First-principles data

native copper oxide modeled as Cu2O(100) with 5.6 bridging OH nm⁻², reaction Ru(EtCp)(NC4H4) → C11H12NRu* + H* (by C-H scission; Ru(EtCp)(NC4H4) = (ethylcyclopentadienyl)(pyrrolyl)ruthenium), in-plane cell area 1.43 nm², pressure of the gas 10 Pa by transition-state theory on r2SCAN+rVV10 (remark: this method missed its lab check on sticking probabilities; a by-product's leaving isn't counted; the product can fall back, so it assumes a further step that takes 1 s; with estimated vibrations) → log10 of the net rate per site in s⁻¹ at 150 °C, ignoring competing reactions -7.7, log10 of the net rate per site in s⁻¹ at 250 °C, ignoring competing reactions -9.0, log10 of the net rate per site in s⁻¹ at 350 °C, ignoring competing reactions -9.8, log10 of the net rate per site in s⁻¹ at 450 °C, ignoring competing reactions -10.5
bare Co(0001), reaction Mo(NMe2)4 → C8H23MoN4* + H* (by C-H scission; Mo(NMe2)4 = tetrakis(dimethylamido)molybdenum), 0.84 nm² cell, gas at 10 Pa by transition-state theory on optB88-vdW//r2SCAN+rVV10 (remark: r2SCAN+rVV10 missed its lab check on sticking probabilities; crowded by its periodic images; with estimated vibrations) → log10 of the net rate per site in s⁻¹ at 150 °C, ignoring competing reactions 4.2, log10 of the net rate per site in s⁻¹ at 250 °C, ignoring competing reactions 4.1, log10 of the net rate per site in s⁻¹ at 350 °C, ignoring competing reactions 4.1, log10 of the net rate per site in s⁻¹ at 450 °C, ignoring competing reactions 4.1
clean Mo(110) surface, reaction C4H10O3P* → C4H9* + HO3P* at a full inhibitor layer of butylphosphonic acid (bound by BuPO3H2 → PC4H10O3* + ½ H2; 5.9 per nm²), 1.54 nm² supercell by transition-state theory on optB88-vdW//r2SCAN+rVV10 (remark: r2SCAN+rVV10 missed its lab check on layers' densities and losses; a lower path may exist; a structure isn't fully relaxed; faster ways of decomposing weren't searched; other bonds change too; the product can fall back, so it assumes a further step that takes 1 s; the products may lie far above their lowest places; with estimated vibrations) → log10 of the net rate per site in s⁻¹ at 150 °C, ignoring competing reactions -58.1, log10 of the net rate per site in s⁻¹ at 250 °C, ignoring competing reactions -47.0, log10 of the net rate per site in s⁻¹ at 350 °C, ignoring competing reactions -39.5, log10 of the net rate per site in s⁻¹ at 450 °C, ignoring competing reactions -34.0
clean W(110) surface, reaction SiMe(NMe2)3 → C7H20N3Si* + H* (by C-H scission; SiMe(NMe2)3 = tris(dimethylamino)(methyl)silane), in-plane cell area 1.13 nm², pressure of the gas 10 Pa by transition-state theory on rev-vdW-DF2//r2SCAN+rVV10 (remark: this method missed its lab check on sticking probabilities; a lower path may exist; assumes that the H is carried off; with estimated vibrations) → log10 of the net rate per site in s⁻¹ at 150 °C, ignoring competing reactions 4.3, log10 of the net rate per site in s⁻¹ at 250 °C, ignoring competing reactions 4.2, log10 of the net rate per site in s⁻¹ at 350 °C, ignoring competing reactions 4.0, log10 of the net rate per site in s⁻¹ at 450 °C, ignoring competing reactions 3.2
amorphous Al2O3 with 7.2 OH per nm², reaction [C2H5O]* + Mo(NtBu)2(NMe2)2 → NMe2* + [C2H5O]Mo(NtBu)2(NMe2) (Mo(NtBu)2(NMe2)2 = bis(tert-butylimido)bis(dimethylamido)molybdenum) at a full inhibitor layer of ethanol (bound by EtOH + OH* → C2H5O* + H2O; 5.4 per nm²), less one molecule per cell,, 1.11 nm² cell, gas at 10 Pa by transition-state theory on r2SCAN+rVV10 (remark: not checked against measurements; crowded by its periodic images; from a constrained structure, not a true saddle; in the adsorbed product the ligand only bridges to the surface; one patch of a glass that a learned potential made; the constraint may raise the top; the slab has a lower form; with estimated vibrations) → log10 of the net rate per site in s⁻¹ at 150 °C, ignoring competing reactions -17.9, log10 of the net rate per site in s⁻¹ at 250 °C, ignoring competing reactions -15.9, log10 of the net rate per site in s⁻¹ at 350 °C, ignoring competing reactions -14.6
clean TiN (100) facet, reaction Zr(NMe2)4 → Zr(NMe2)3* + NMe2* (Zr(NMe2)4 = tetrakis(dimethylamido)zirconium), in-plane cell area 1.16 nm², pressure of the gas 10 Pa by transition-state theory on optB88-vdW//r2SCAN+rVV10 (remark: r2SCAN+rVV10 missed its lab check on sticking probabilities; crowded by its periodic images; the product can fall back, so it assumes a further step that takes 1 s; with estimated vibrations) → log10 of the net rate per site in s⁻¹ at 150 °C, ignoring competing reactions -7.5, log10 of the net rate per site in s⁻¹ at 250 °C, ignoring competing reactions -6.3, log10 of the net rate per site in s⁻¹ at 350 °C, ignoring competing reactions -5.6, log10 of the net rate per site in s⁻¹ at 450 °C, ignoring competing reactions -5.2
amorphous Si3N4, surface groups: 4.3 NH2/nm² + 4.3 NH/nm², reaction [C5HF6O2]* + RuO4 → [C5HF6O2]O2RuO2* at a full inhibitor layer of hexafluoroacetylacetone (enol) (bound by Hhfac + NH2* → C5HO2F6* + NH3; 1.7 per nm²), in-plane cell area 1.16 nm², pressure of the gas 10 Pa by transition-state theory on optB88-vdW//r2SCAN+rVV10 (remark: not checked against measurements; its edge-sharing tetrahedra may be unusually reactive; its electronic state is in doubt; one patch of a glass that a learned potential made; the product can fall back, so it assumes a further step that takes 1 s; the slab has a lower form; with estimated vibrations) → log10 of the net rate per site in s⁻¹ at 150 °C, ignoring competing reactions -2.0, log10 of the net rate per site in s⁻¹ at 250 °C, ignoring competing reactions -4.1, log10 of the net rate per site in s⁻¹ at 350 °C, ignoring competing reactions -5.5
clean Ru(0001) surface, reaction AlCl3 → AlCl2* + Cl* at a full inhibitor layer of aniline (bound by aniline → C6H6N* + ½ H2; 1.9 per nm²), less one molecule per cell,, in-plane cell area 1.57 nm², pressure of the gas 10 Pa by transition-state theory on optB88-vdW//r2SCAN+rVV10 (remark: not checked against measurements; the product can fall back, so it assumes a further step that takes 1 s; with estimated vibrations) → log10 of the net rate per site in s⁻¹ at 150 °C, ignoring competing reactions 3.5, log10 of the net rate per site in s⁻¹ at 250 °C, ignoring competing reactions 3.0, log10 of the net rate per site in s⁻¹ at 350 °C, ignoring competing reactions 2.6
amorphous Si2N2O (1.7 NH2/nm², 3.4 OH/nm², 3.4 NH/nm²), reaction O-[C3H9Si]* + MoO2Cl2 → O-MoOCl2(O[C3H9Si])* at a full inhibitor layer of (dimethylamino)trimethylsilane (bound by SiMe3(NMe2) + H* → SiC3H9* + C2H7N; 2.5 per nm²), in-plane cell area 1.18 nm², pressure of the gas 10 Pa by transition-state theory on rev-vdW-DF2//r2SCAN+rVV10 (remark: not checked against measurements; its edge-sharing tetrahedra may be unusually reactive; one patch of a glass that a learned potential made; the product can fall back, so it assumes a further step that takes 1 s; the slab has a lower form; with estimated vibrations) → log10 of the net rate per site in s⁻¹ at 250 °C, ignoring competing reactions -15.7, log10 of the net rate per site in s⁻¹ at 400 °C, ignoring competing reactions -14.1, log10 of the net rate per site in s⁻¹ at 550 °C, ignoring competing reactions -14.2
clean Cu(111) surface, reaction BuCN → C5H8N* + H* (by C-H scission; BuCN = pentanenitrile), in-plane cell area 0.88 nm², pressure of the gas 10 Pa by transition-state theory on rev-vdW-DF2//r2SCAN+rVV10 (remark: this method missed its lab check on sticking probabilities; assumes that the H is carried off) → log10 of the net rate per site in s⁻¹ at 150 °C, ignoring competing reactions -4.7, log10 of the net rate per site in s⁻¹ at 250 °C, ignoring competing reactions -3.8, log10 of the net rate per site in s⁻¹ at 350 °C, ignoring competing reactions -3.1, log10 of the net rate per site in s⁻¹ at 450 °C, ignoring competing reactions -2.6
non-crystalline SiO2 with 4.1 surface OH groups per square nanometer, reaction O-[C2H6ClSi]* + HfCl4 → O-HfCl3* + [C2H6ClSi]Cl at a full inhibitor layer of dichlorodimethylsilane (bound by SiMe2Cl2 + H* → SiC2H6Cl* + HCl; 2.8 per nm²), in-plane cell area 1.45 nm², pressure of the gas 10 Pa by transition-state theory on r2SCAN+rVV10 (remark: not checked against measurements; one patch of a glass that a learned potential made; the slab has a lower form; with estimated vibrations) → log10 of the net rate per site in s⁻¹ at 150 °C, ignoring competing reactions -18.0, log10 of the net rate per site in s⁻¹ at 250 °C, ignoring competing reactions -14.7, log10 of the net rate per site in s⁻¹ at 350 °C, ignoring competing reactions -12.5
non-crystalline HfO2 with 6.7 surface OH groups per square nanometer, reaction Hf(NMe2)4 → HfC8H24N4(H)* (in which the surface's O-H bond parts, with what it took from the surface in brackets; Hf(NMe2)4 = tetrakis(dimethylamido)hafnium) at a full inhibitor layer of chlorotrimethylsilane (bound by SiMe3Cl + H* → SiC3H9* + HCl; 2.5 per nm²), less one molecule per cell,, in-plane cell area 1.19 nm², pressure of the gas 10 Pa by transition-state theory on rev-vdW-DF2//r2SCAN+rVV10 (remark: not checked against measurements; a product has no bond to the surface, and might desorb; one patch of a glass that a learned potential made; the product can fall back, so it assumes a further step that takes 1 s; with estimated vibrations) → log10 of the net rate per site in s⁻¹ at 150 °C, ignoring competing reactions -13.1, log10 of the net rate per site in s⁻¹ at 250 °C, ignoring competing reactions -14.6, log10 of the net rate per site in s⁻¹ at 350 °C, ignoring competing reactions -15.6
amorphous MoO3 with 4.1 OH per nm² (a model of molybdenum's native oxide), reaction O-H* + MoOCl4 → O-MoCl4(OH)*, 1.46 nm² cell, gas at 10 Pa by transition-state theory on HSE06-D3(BJ)//r2SCAN+rVV10 (remark: r2SCAN+rVV10 missed its lab check on sticking probabilities; an upper limit; from a constrained structure, not a true saddle; one patch of a glass that a learned potential made; the product can fall back, so it assumes a further step that takes 1 s; with estimated vibrations) → log10 of the net rate per site in s⁻¹ at 150 °C, ignoring competing reactions -15.2, log10 of the net rate per site in s⁻¹ at 250 °C, ignoring competing reactions -14.9, log10 of the net rate per site in s⁻¹ at 350 °C, ignoring competing reactions -14.7, log10 of the net rate per site in s⁻¹ at 450 °C, ignoring competing reactions -14.6
non-crystalline Ta2O5 with 4.7 surface OH groups per square nanometer, reaction O-H* + Ru(EtCp)2 → O-Ru(EtCp)* + EtCpH (Ru(EtCp)2 = bis(ethylcyclopentadienyl)ruthenium) at a full inhibitor layer of (dimethylamino)trimethylsilane (bound by SiMe3(NMe2) + H* → SiC3H9* + C2H7N; 3.9 per nm²), less one molecule per cell,, in-plane cell area 1.27 nm², pressure of the gas 10 Pa by transition-state theory on optB88-vdW//r2SCAN+rVV10 (remark: not checked against measurements; crowded by its periodic images; one patch of a glass that a learned potential made; the slab has a lower form; with estimated vibrations) → log10 of the net rate per site in s⁻¹ at 150 °C, ignoring competing reactions -20.7, log10 of the net rate per site in s⁻¹ at 250 °C, ignoring competing reactions -17.2, log10 of the net rate per site in s⁻¹ at 350 °C, ignoring competing reactions -14.8
clean Pt(111) surface, reaction MoF6 → MoF5* + F*, in-plane cell area 1.07 nm², pressure of the gas 10 Pa by transition-state theory on optB88-vdW//r2SCAN+rVV10 (remark: r2SCAN+rVV10 missed its lab check on sticking probabilities; a higher saddle may lie on the way; a structure isn't fully relaxed; its electronic state is in doubt; the product can fall back, so it assumes a further step that takes 1 s) → log10 of the net rate per site in s⁻¹ at 150 °C, ignoring competing reactions -15.6, log10 of the net rate per site in s⁻¹ at 250 °C, ignoring competing reactions -14.7, log10 of the net rate per site in s⁻¹ at 350 °C, ignoring competing reactions -14.1, log10 of the net rate per site in s⁻¹ at 450 °C, ignoring competing reactions -13.6
H/Si(110) (1 H on each first-layer Si), reaction Si-H* + Si2H6 → Si-SiH2(SiH3)* + H2, in-plane cell area 1.25 nm², pressure of the gas 10 Pa by transition-state theory on HSE06-D3(BJ)//r2SCAN+rVV10 (remark: r2SCAN+rVV10 missed its lab check on sticking probabilities; with estimated vibrations) → log10 of the net rate per site in s⁻¹ at 150 °C, ignoring competing reactions -24.7, log10 of the net rate per site in s⁻¹ at 250 °C, ignoring competing reactions -19.7, log10 of the net rate per site in s⁻¹ at 350 °C, ignoring competing reactions -16.3, log10 of the net rate per site in s⁻¹ at 450 °C, ignoring competing reactions -13.8
bare C54-TiSi2(001), reaction Hf(NMe2)4 → C8H23HfN4* + H* (by C-H scission; Hf(NMe2)4 = tetrakis(dimethylamido)hafnium) at a full inhibitor layer of butanethiol (bound by BuSH → C4H9S* + H*; 5.1 per nm²), less one molecule per cell,, 1.57 nm² cell, gas at 10 Pa by transition-state theory on r2SCAN+rVV10 (remark: not checked against measurements; a product has no bond to the surface, and might desorb; an unconfirmed saddle; assumes that the H is carried off; the slab has a lower form; with estimated vibrations) → log10 of the net rate per site in s⁻¹ at 150 °C, ignoring competing reactions -25.2, log10 of the net rate per site in s⁻¹ at 250 °C, ignoring competing reactions -21.8, log10 of the net rate per site in s⁻¹ at 350 °C, ignoring competing reactions -19.4
wz-CoO(0001) with 5.7 bridging OH nm⁻², as a model of the native oxide on cobalt, reaction MoCl5 → MoCl4* + Cl* at a full inhibitor layer of acetic acid (bound by AcOH + OH* → C2H3O2* + H2O; 5.7 per nm²), in-plane cell area 1.40 nm², pressure of the gas 10 Pa by transition-state theory on optB88-vdW//r2SCAN+rVV10 (remark: not checked against measurements; a higher saddle may lie on the way; a surface atom is drawn up, over an unknown barrier; from a constrained structure, not a true saddle; its electronic state is in doubt; the adsorbed precursor is ionized, so this holds only at about one per cell; the constraint may raise the top; this method nearly closes the oxide's gap; with estimated vibrations) → log10 of the net rate per site in s⁻¹ at 250 °C, ignoring competing reactions -19.1, log10 of the net rate per site in s⁻¹ at 400 °C, ignoring competing reactions -15.0, log10 of the net rate per site in s⁻¹ at 550 °C, ignoring competing reactions -12.4
amorphous TiO2 with 4.1 OH per nm², reaction O-H* + Ru(tmm)(CO)3 → O-Ru(CO)3(tmm·H)* (Ru(tmm)(CO)3 = tricarbonyl(trimethylenemethane)ruthenium) at a full inhibitor layer of (dimethylamino)trimethylsilane (bound by SiMe3(NMe2) + H* → SiC3H9* + C2H7N; 3.4 per nm²), less one molecule per cell,, 1.46 nm² cell, gas at 10 Pa by transition-state theory on rev-vdW-DF2//r2SCAN+rVV10 (remark: not checked against measurements; one patch of a glass that a learned potential made; the product can fall back, so it assumes a further step that takes 1 s; with estimated vibrations) → log10 of the net rate per site in s⁻¹ at 150 °C, ignoring competing reactions -7.5, log10 of the net rate per site in s⁻¹ at 250 °C, ignoring competing reactions -8.7, log10 of the net rate per site in s⁻¹ at 350 °C, ignoring competing reactions -9.6
Si0.5Ge0.5(100)-(2×1), with one H on each dimer atom, reaction Si-H* + BuSH → Si-SBu* + H2 (BuSH = butanethiol), 1.22 nm² cell, gas at 10 Pa by transition-state theory on HSE06-D3(BJ)//r2SCAN+rVV10 (remark: r2SCAN+rVV10 missed its lab check on sticking probabilities; one random arrangement of the alloy) → log10 of the net rate per site in s⁻¹ at 150 °C, ignoring competing reactions -13.7, log10 of the net rate per site in s⁻¹ at 250 °C, ignoring competing reactions -11.2, log10 of the net rate per site in s⁻¹ at 350 °C, ignoring competing reactions -9.5, log10 of the net rate per site in s⁻¹ at 450 °C, ignoring competing reactions -8.2
hydroxylated (-111) surface of monoclinic ZrO2, with 4.5 bridging OH groups per nm², reaction C5H7O2* + H* → Hacac at a full inhibitor layer of acetylacetone (enol) (bound by Hacac + OH* → C5H7O2* + H2O; 3.0 per nm²), 1.33 nm² supercell by transition-state theory on rev-vdW-DF2//r2SCAN+rVV10 (remark: r2SCAN+rVV10 missed its lab check on layers' densities and losses; a higher saddle may lie on the way; from a constrained structure, not a true saddle; the loss may only thin the layer; with estimated vibrations) → log10 of the net rate per site in s⁻¹ at 150 °C, ignoring competing reactions -16.5, log10 of the net rate per site in s⁻¹ at 250 °C, ignoring competing reactions -10.8, log10 of the net rate per site in s⁻¹ at 350 °C, ignoring competing reactions -6.9, log10 of the net rate per site in s⁻¹ at 450 °C, ignoring competing reactions -4.1